{"formula": "MgLa6Al", "sg": "P4/mmm, #123", "case": "neutral V(Al) defect, 32-atom supercell, referenced to the pure elements", "xc": "r²SCAN", "ΔEf [eV]": 2.47}
{"formula": "Al6P5As", "sg": "P3m1, #156", "xc": "PBE0", "computed width of the largest electronic gap close to EF [eV]": 2.668, "computed occupied-unoccupied gap [eV]": 2.668}
{"formula": "TiMo2", "sg": "P21/m, #11", "case": "(010) slab, 11.0 Å slab", "xc": "GGA-PBEsol", "⟨dNN⟩ [Å]": 2.618, "slab thickness between the outermost nuclei [Å]": 8.813, "shortest interatomic distance [Å]": 2.571}
{"formula": "Ga4AlSb5", "sg": "R3m, #160", "case": "(11-20) slab, 6.5 Å slab", "xc": "GGA-PBEsol", "E_surf [J m⁻²]": 0.58}
{"formula": "zinc-blende GaP", "case": "(110) slab, 3.8 Å slab", "xc": "HSE06", "ionization energy [eV]": 6.05, "measured": "ionisation energy = 5.98 eV (single crystal, (110) face, 1x1 surface)"}
{"formula": "TiSnS4", "sg": "Imma", "case": "(110) surface, 5.0 Å film", "xc": "r²SCAN", "conduction band minimum below the vacuum level [eV]": 5.22}
{"formula": "TiSn3S7Se", "sg": "Cm, #8", "xc": "r²SCAN+D3(BJ)", "lattice constant a [Å]": 12.61, "b-axis length [Å]": 7.270, "unit-cell parameter c [Å]": 5.940, "theoretical density [g/cm3]": 4.313, "⟨dNN⟩ [Å]": 2.501, "conventional-cell β [deg]": 90.15}
{"formula": "Cu3Al2InO6", "sg": "C2/m", "xc": "GGA-PBEsol", "mean atomic volume [Å³/atom]": 11.1}
{"formula": "Hf3As2S3", "sg": "P-62m, #189", "case": "neutral V(As) defect, 24-atom supercell, referenced to the pure elements", "xc": "GGA-PBE", "ΔEf [eV]": 1.56}
{"formula": "PbCdSSe", "sg": "R3m, #160", "xc": "rVV10", "lattice constant a [Å]": 4.172, "unit-cell parameter c [Å]": 23.46}
{"formula": "HfWO4", "sg": "Cmmm, #65", "case": "(010) slab, 7.0 Å slab", "xc": "GGA-PBE", "workfunction [eV]": 3.52}
{"formula": "Ni12AlGeSi2", "sg": "I4/mmm", "xc": "WC", "remark": "doubtful: it includes the strain energy of another functional's geometry", "heat of formation [eV atom⁻¹]": -0.44}
{"formula": "Sb4Se3S3", "case": "sheet", "xc": "r²SCAN", "remark": "doubtful: it includes the strain energy of another functional's geometry", "mixing enthalpy ΔH_mix with respect to Sb2S3 and Sb2Se3 in the same 2D structure [meV atom⁻¹]": 7.127}
{"formula": "SnO2", "sg": "P3221, #154", "case": "(0001) slab, 10.4 Å slab", "xc": "HSE06@PBE", "conduction band minimum below the vacuum level [eV]": 5.26, "measured": "SnO2 (P42/mnm): electron affinity = 4.8 eV"}
{"formula": "TiNbCN", "sg": "R3m, #160", "case": "neutral C(i) defect, 28-atom supercell", "xc": "GGA-PBEsol", "largest displacement magnitude among host-lattice atoms [Å]": 0.399}
{"formula": "ZrW2", "sg": "Fd-3m", "case": "neutral Zr vacancy, 24-atom cell", "xc": "GGA-PBEsol", "density of states within about 0.4 eV of the Fermi energy [states/eV per atom]": 0.749}
{"formula": "BiIn2SbTe6", "sg": "Cm, #8", "case": "two-dimensional structure, 2-layer slab", "xc": "PBE+D3(BJ)", "⟨dNN⟩ [Å]": 2.977, "height difference Δz between the highest and lowest atoms [Å]": 17.18, "mean layer spacing [Å]": 9.917}
{"formula": "Ga6TeSe3S2", "sg": "Cm, #8", "case": "two-dimensional structure, 3-layer slab", "xc": "r²SCAN+rVV10", "remark": "doubtful", "conduction band minimum below the vacuum level [eV]": 4.51}
{"formula": "Si2GeSn", "sg": "R3m, #160", "case": "(11-20) slab, 8.2-Å-thick slab passivated with hydrogen", "xc": "PET-MAD-S 1.6 (machine-learned potential)", "surface energy referenced to the bulk and molecular H2 [J m⁻²]": 0.241}
{"formula": "Au3AgIn", "sg": "P3m1, #156", "case": "neutral V(Au) defect (next to 3 Ag, 6 Au and 2 In), 30-atom supercell, referenced to the pure elements", "xc": "GGA-PBEsol", "remark": "doubtful", "ΔEf [eV]": 0.31}
{"formula": "Sn3GeSi2N8", "sg": "Pm, #6", "case": "neutral V(Si) defect (site 1 of 2), 28-atom supercell", "xc": "LDA", "remark": "doubtful: the moment doesn't fit the electron count, so bands are partly filled on this k-mesh", "total spin magnetic moment of the cell [Bohr magnetons]": 3.497, "largest local magnetic moment (spin contribution) [Bohr magnetons]": 1.165}
{"formula": "In2GaAlN4", "sg": "P3m1", "case": "neutral In-on-Ga antisite, 32-atom cell, from the pure elements", "xc": "r²SCAN", "remark": "doubtful: it includes the strain energy of another functional's geometry", "ΔEf [eV]": 0.90}
{"formula": "MnBi", "sg": "P63/mmc, #194", "case": "(11-20) slab, 4.2 Å slab", "xc": "GGA-PBEsol", "⟨dNN⟩ [Å]": 2.717, "slab thickness between the outermost nuclei [Å]": 2.844, "shortest interatomic distance [Å]": 2.717}
{"formula": "Ti2TaMo3", "sg": "Cmmm", "case": "(010) surface, 9.2 Å film", "xc": "WC", "workfunction [eV]": 4.30}